Formula, Case, Method, Remark, ¹⁷O NMR quadrupolar coupling parameter C_Q [MHz], Quadrupolar asymmetry parameter ηQ
glassy InGaZnO4, "O atom (neighbours Ga at 1.89 Å (which has 4 O), Ga at 1.92 Å (4 O), In at 2.20 Å (5 O), Zn at 2.20 Å (5 O); 2.54 Å from the defect) at an O vacancy (charge +2; the missing O was bonded to 3 In and 1 Ga; nearest metals Ga at 2.2 Å, In at 2.2 Å, In at 2.3 Å, In at 2.6 Å and Ga at 3.4 Å)", DFT-r2SCAN, such values missed their lab check; a learned potential made the glass, 1.89, 0.55